With PBEsol+D3, we obtain for orthorhombic CuO₂F (C222₁) an electronic density of states near the Fermi level (within about 0.2 eV) of 0.172 states/eV per atom. With PBEsol, we obtain for trigonal Ti-Mo-Al compound Ti₃MoAl₂ (P3̄m1) (+1.5% uniaxial strain along [0001]) (remark: doubtful: the average over energy may be far from the value at the Fermi level itself, and can even change the other way) an electronic density of states near the Fermi level (within about 0.2 eV) of 0.464 states/eV per atom.